DFT results

r²SCAN+rVV10 predicts that clean beta-phase Ga<sub>2</sub>O<sub>3</sub>(010) substrate after HfCl<sub>4</sub> adsorption (0.73 intact molecules per nm²) (remark: not checked against measurements; the surface is metastable, as it has a lower form; at best metastable, as a reacted form is lower in r2SCAN+rVV10; a bond of the surface opens) has an adsorption energy (negative if bound) of -3.89 eV.